Calculated properties

When a neutral Se atom interacting with a neutral W atom in vacuum (most stable electronic state found) is calculated with scalar-relativistic r2SCAN, the highest occupied orbital energy (0.35 Å apart) is -2.70 eV, the highest occupied orbital energy (0.4 Å apart) is -2.78 eV, the highest occupied orbital energy (0.45 Å apart) is -3.02 eV, the highest occupied orbital energy (0.5 Å apart) is -3.33 eV, the highest occupied orbital energy (0.6 Å apart) is -4.15 eV and the highest occupied orbital energy (0.7 Å apart) is -4.20 eV. When HfO$_2$ in the polar orthorhombic Pca2_1 phase ((011) film, equibiaxial strain -1%, single domain, long axis labelled 1, polarization axis labelled 3 with its sense taken from the fluorite parent) is calculated with r2SCAN+rVV10 (remark: not checked against measurements), the elastic constant C11 is 448 GPa, the elastic constant C22 is 436 GPa, the elastic constant C33 is 417 GPa, the elastic constant C23 is 144 GPa, the elastic constant C13 is 136 GPa and the elastic constant C12 is 178 GPa. We ran PBEsol on HSE06 geometries on O$_\text{i}$-O$_\text{i}$ in alpha-quartz silicon dioxide (P3$_2$21) (charge 0, spin 1, about C1 symmetry, nucleus: O with 2 Si at 1.62 Å, 2.78 Å from the atom with the most spin) and found that its isotropic ¹⁷O hyperfine coupling a is -2.15 MHz, its axial ¹⁷O hyperfine coupling b (A∥ = a + 2b) is -0.79 MHz, its quadrupole coupling eQVzz/h of ¹⁷O is -5.35 MHz and its net spin on the atom (in its Voronoi cell) is 0.007 electrons. When the reaction In* + 3 F* + C2H6(g) → In vacancy + InF2(C2H5)(g) + HF(g) at a top In atom (originally bonded to 6 F) on InF3(01-12) (1.17 nm² cell) is calculated with HSE06-D3(BJ)//r2SCAN+rVV10 (remark: r2SCAN+rVV10 missed its lab check on which materials etch), the overall reaction energy per atom removed is 5.20 eV. When MoOCl4 adsorbed on a full inhibitor layer of trimethoxy(propyl)silane (bound by Si(nPr)(OMe)3 → SiC5H13O2* + CH2O* + ½ H2; 2.0 per nm²) on W (110), bare (supercell area 1.48 nm², p$_{gas}$ = 10 Pa) is calculated with transition-state theory on r2SCAN+rVV10 (remark: not checked against measurements; each molecule is taken to wait as the bound ion; the adsorbed precursor is ionized, so this holds only at about one per cell; with estimated vibrations), the log10 of the equilibrium fractional coverage by the intact molecule, ignoring reactions (400 °C) is 0.0. We ran harmonic transition-state theory on r2SCAN+rVV10//rev-vdW-DF2 on the reaction Ru(chd)* → Ru* + chd* on Ru/Si-terminated CsCl-type RuSi(110) (chd: 1,3-cyclohexadiene) (remark: the same calculation in rev-vdW-DF2 missed its lab check on barriers; only an estimate, as no saddle converged) and found that its log10 of the forward rate constant in s⁻¹ (200 °C) is -8.7, its log10 of the forward rate constant in s⁻¹ (300 °C) is -5.0, its log10 of the forward rate constant in s⁻¹ (400 °C) is -2.4 and its log10 of the backward rate constant in s⁻¹ (300 °C, per site at unit coverages) is 3.9. We ran DFT (r2SCAN) on an O atom (bonded to 1 In and 3 Zn; 3.10 Å from the defect) at interstitial H (charge +1; as a hydroxyl; nearest metals Ga at 2.3 Å, Ga at 2.7 Å, Zn at 2.7 Å, In at 2.8 Å and Zn at 3.0 Å) in a-InGaZnO$_4$ cooled at a rate of 270 × 10¹² K/s (remark: such values missed their lab check; a learned potential made the glass) and found that its quadrupole coupling C_Q of ¹⁷O is 3.55 MHz and its field-gradient asymmetry η is 0.30. We ran r2SCAN+rVV10//rev-vdW-DF2 on dissociation of adsorbed CH$_3$O into CH$_3$* and O* on Si-terminated Mo$_3$Si(110) (remark: not checked against measurements) and found that its reaction energy (each species adsorbed separately) is -0.71 eV. We ran optB88-vdW//rev-vdW-DF2 on the reaction Al(CH3)3* + RhF6* → Al(CH3)3F* + RhF5* on Rh(111) (remark: this method puts whole depositions too far uphill; a bond is so stretched that an adsorbate may be little more than its pieces; a pose with a barely broken bond is lower) and found that its reaction energy (each species adsorbed separately) is -1.46 eV. When electron-impact ion-pair formation from gas-phase Ru(CO)$_4$(OH$_2$) producing Ru(CO)$_4$⁻ and H$_2$O⁺ is calculated with B2GP-PLYP-D3(BJ)//ωB97X-D3(BJ) (remark: not checked against measurements), the thermochemical threshold energy at 0 K is 10.78 eV. We ran r2SCAN+rVV10//rev-vdW-DF2 on formation of adsorbed CH$_3$CHCH$_2$ from Ni(CH$_2$CHCH$_2$)* and H*, leaving Ni*, on Al/Ni-terminated NiAl(110) (remark: this method puts whole depositions too far uphill) and found that its reaction energy (each species adsorbed separately) is 0.91 eV. We ran B3LYP-D4/C-PCM on the first intermediate in H$_2$SO$_4$-induced Sn–O bond rupture in water for a Sn(OH)$_3$–OSn(OH)$_3$ cluster representing SnO$_2$ (3 further explicit waters, etchant at 1 mol/L, its parts already together, a path on which the metal first binds the new group; at this point: with the bond whole and a new group other than water on the metal) and found that its Sn-O distance (bond to the leaving group) is 2.126 Å. We ran r2SCAN+rVV10//rev-vdW-DF2 on the reaction CH2CHC(O)CHCCC* + O* → CH2CC(O)CHCCC* + OH* on Ir(211) (remark: not checked against measurements) and found that its reaction energy (each species adsorbed separately) is 0.43 eV. When an O atom (neighbours Zn at 1.95 Å (which has 4 O), Zn at 1.95 Å (3 O), Zn at 2.07 Å (4 O), In at 2.09 Å (5 O); 2.42 Å from the defect) at interstitial H (charge 0; as H on metal; nearest metals Zn at 1.7 Å, Zn at 1.8 Å, In at 2.8 Å, Zn at 2.9 Å and Zn at 3.3 Å) in amorphous In-Zn-O with In:Zn = 1:2 is calculated with LAK on r2SCAN geometries (remark: a learned potential made the glass; the structure isn't a minimum in HSE06; this form is never the stable one in HSE06), the net s spin on the atom (in its PAW sphere) is 0.003 electrons and the net p spin on the atom (in its PAW sphere) is 0.089 electrons. When a Zn atom (bonded to 4 O; 3.32 Å from the defect) at an O vacancy holding one H (charge -1; as H on metal; the missing O was bonded to 1 Ga and 3 Zn; nearest metals Zn at 1.4 Å, Zn at 1.9 Å, Zn at 2.0 Å, Ga at 2.3 Å and Zn at 3.3 Å) in amorphous Ga-Zn-O with Ga:Zn = 1:5 is calculated with DFT (r2SCAN) (remark: such values missed their lab check; a learned potential made the glass; it may ionize in a larger cell; metals trap two of the electrons, and in HSE06 such forms are almost never as stable as charge +1), the quadrupole coupling C_Q of ⁶⁷Zn is 20.0 MHz and the field-gradient asymmetry η is 0.69. When N$_\text{P}$-H$_\text{i}$ in zinc-blende indium(III) phosphide (F-43m) (most stable geometry for each charge state) is calculated with hybrid DFT (HSE06) (remark: a charge isn't stable at this strain), the change in formation energy at a hydrostatic volume change of +1.5% (charge 0) is 39 meV and the change in formation energy at +2% biaxial strain in the (001) plane in the most favourable orientation (charge 0) is 35 meV. We ran r2SCAN with HSE06 band edges on La$_\text{Ga}$ in wurtzite gallium(III) nitride (P6$_3$mc) (remark: such peaks were too low in GaN) and found that its emission peak if radiative (electron capture at charge +1) is 2.39 eV. We ran DD-PBE0 + transition-state theory with r2SCAN prefactors on O-site vacancy in amorphous quaternary In–Ga–Zn–O, In:Ga:Zn = 2:1:3 (averaged over sites) (remark: a learned potential made the glass; not checked against measurements; in r2SCAN it would probably ionise first at most sites; a larger cell would probably lower r2SCAN's barrier at most sites) and found that its log10 of the lowest-barrier hop's rate per second (charge 0, the vacancy moves, at 100 °C) is -8.2, its log10 of the lowest-barrier hop's rate per second (charge 0, the vacancy moves, at 250 °C) is -2.0 and its log10 of the lowest-barrier hop's rate per second (charge 0, the vacancy moves, at 400 °C) is 1.5. When an N DB with two Si back bonds near the Si$_3$N$_4$/(001) Si interface (0.5 Å into the amorphous Si3N4 from interface 2, total charge 0, reaction: N• + H2 → N-H + H) is calculated with hybrid DFT (HSE06) (remark: one path at one site in one model; the released atom ends up bonded, not free; a carrier stays in the bands, so the reacting atoms have another charge; not checked against measurements), the forward barrier is 0.26 eV, the reverse barrier is 1.71 eV and the reaction energy (final less initial state) is -1.45 eV. When the reaction Si3H8(g) → Si2H5* + SiH3* (dissociative adsorption; the two halves go to facing atoms of two dimer rows) at whichever two nearby dimer atoms give the lowest path (bare Si and bare Si) on clean Si(001) 2×1 (lateral cell area of 2.36 nm²) is calculated with r2SCAN+rVV10 (remark: not checked against measurements), the adsorption energy before reaction (negative if bound) is -0.78 eV and the reaction energy (from the separated reactants to the product, at the best site found) is -2.81 eV. When Y$_\text{Si}$ in beta-silicon nitride (charge -1, defect conc. 1E20 cm-3, w/o free-carrier scattering) is calculated with HSE06 (partly with r2SCAN force constants) + T-matrix and Boltzmann transport (remark: the same calculation in r2SCAN missed its lab check on dopants that give free carriers; the defect's scattering is probably a little low; this method makes the pure crystal's conductivity far too high), the mean phonon-defect scattering rate (2 THz) is 10 ns⁻¹, the mean phonon-defect scattering rate (3 THz) is 330 ns⁻¹, the mean phonon-defect scattering rate (4 THz) is 440 ns⁻¹, the mean phonon-defect scattering rate (6 THz) is 200 ns⁻¹, the mean phonon-defect scattering rate (8 THz) is 190 ns⁻¹ and the mean phonon-defect scattering rate (12 THz) is 160 ns⁻¹. We ran transition-state theory on optB88-vdW//r2SCAN+rVV10 on the reaction [C4H9S]* + Mo(NMe2)4 → NMe2* + [C4H9S]Mo(NMe2)3 (Mo(NMe2)4 = tetrakis(dimethylamido)molybdenum) at a full inhibitor layer of butanethiol (bound by BuSH → C4H9S* + ½ H2; 5.9 per nm²), less one molecule per cell, on Mo (110), bare (supercell area 1.54 nm², p$_{gas}$ = 10 Pa) (remark: not checked against measurements; from a constrained structure, not a true saddle; its electronic state is in doubt; the final products' energy is unknown; with estimated vibrations) and found that its log10 of the net rate per site in s⁻¹, ignoring competing reactions (150 °C) is -77.0, its log10 of the net rate per site in s⁻¹, ignoring competing reactions (250 °C) is -63.3 and its log10 of the net rate per site in s⁻¹, ignoring competing reactions (350 °C) is -54.0. We ran r2SCAN+rVV10 on one Kr atom in porous organosilicate glass (SiCOH) with two methyl groups to three Si (modelled as Si27C18O45H54) (at one cell's lowest site, centred 3.05 Å from the nearest atom of the undisturbed glass, closest contact Kr to H 3.11 Å) (remark: not checked against measurements; the glass is a bond-switching model) and found that its solution energy (from the free gas, negative if bound) is -0.22 eV and its zero-point correction to the solution energy is 0.01 eV. When the reaction C4H9S* + H2 → BuSH + H* at a full inhibitor layer of butanethiol (bound by BuSH + OH* → C4H9S* + H2O; 2.7 per nm²) on amorphous TiO$_2$ with 4.1 OH per 100 Å² of surface (slab cell with a surface area of 1.46 nm²) is calculated with r2SCAN+rVV10 (remark: one patch of a glass that a learned potential made), the length of the new H-Ti bond in the product is 1.71 Å. When an extra Al atom in amorphous TeO2 (charge +3, mean over cells) is calculated with DD-PBE0 on r2SCAN geometries (remark: not checked against measurements; a learned potential made the glass; a saddle is unconfirmed; a lower path may be missing), the barrier to migrate 10 Å from its lowest site is 3.00 eV. When the band of the antisymmetric Ti-N stretch of NH bonded to three Ti (mixed with the skeletal bend at NH bonded to three Ti; 6 modes per cell) on TiN(111), with a full layer of NH in the places of the next N (A$_{cell}$ = 0.9 nm²) is calculated with DFT-PBEsol (remark: an idealized termination), the mean length of the stretching bonds is 2.032 Å. When formation of the Cl⁺ fragment ion from gaseous AlCl(AsH₃)⁺ by neutral loss of Al(AsH₃) is calculated with ωB97M-V//ωB97X-D3(BJ) (remark: not checked against measurements), the dissociation energy at 0 K is 10.36 eV. When gaseous Ru(hfac)2(CO)2 (10 Pa in 100 Pa of N2, hfac: hexafluoroacetylacetonate) is calculated with unimolecular rate theory on ωB97M-V//PBE0-D3(BJ) (remark: this method missed its lab check on main-group rates), the log10 of an upper bound on the total one-step unimolecular decomposition rate in s⁻¹ (100 °C) is -5.0, the log10 of an upper bound on the total one-step unimolecular decomposition rate in s⁻¹ (200 °C) is -0.1, the log10 of an upper bound on the total one-step unimolecular decomposition rate in s⁻¹ (300 °C) is 3.0, the log10 of an upper bound on the total one-step unimolecular decomposition rate in s⁻¹ (400 °C) is 5.2 and the temperature at which an upper bound on the total one-step unimolecular decomposition rate reaches 0.01 s⁻¹ is 155 °C. When Pd$_\text{Ge}$ in germanium-I (charge state q = 0) is calculated with r2SCAN + T-matrix and Boltzmann transport (remark: this method missed its lab check; the change in the bonds probably reaches beyond the atoms calculated; rough, as its electronic state depends on the k-points; rough, as an atom is too loosely held to be harmonic; rough, as its distortion may be an artifact of one k-point), the lattice thermal conductivity at 300 K (1e17 defects/cm³) is 58.3 W/(m K), the lattice thermal conductivity at 300 K (1e18 defects/cm³) is 51.9 W/(m K), the lattice thermal conductivity at 300 K (1e19 defects/cm³) is 38.3 W/(m K), the lattice thermal conductivity at 300 K (1e20 defects/cm³) is 17.9 W/(m K) and the lattice thermal conductivity at 300 K (1e21 defects/cm³) is 4.41 W/(m K). We ran hybrid DFT (HSE06) on Cu$_\text{i}$ in zinc-blende gallium antimonide and found that its distance from the Cu atom to its nearest neighbour, Ga (charge +1) is 2.57 Å. We ran r2SCAN+rVV10 on an isolated slab with 8 metal-atom layers built from bulk ferroelectric Pca21 Hf$_{0.5}$Zr$_{0.5}$O$_2$ in the (010) orientation (P$_s$ along c, interleaved Hf and Zr atomic layers, double-sided H$_2$O adsorption, 2 per side per 27 Å² cell) (remark: the same calculation in HSE06 missed its lab check; sensitive to the arrangement of H; the k-mesh can miss a band edge) and found that its ionisation energy (from the bulk band edge, mean of both faces) is 6.99 eV. When a neutral Be atom interacting with a neutral Mg atom in vacuum (lowest-energy state found, classical scattering from the repulsive branch, as a function of c.m. collision energy) is calculated with scalar-relativistic Hartree-Fock (remark: not checked against measurements), the momentum-transfer cross section (at 100 eV) is 1.48 Å², the momentum-transfer cross section (at 300 eV) is 0.705 Å², the momentum-transfer cross section (at 1000 eV) is 0.246 Å² and the momentum-transfer cross section (at 3000 eV) is 0.0764 Å².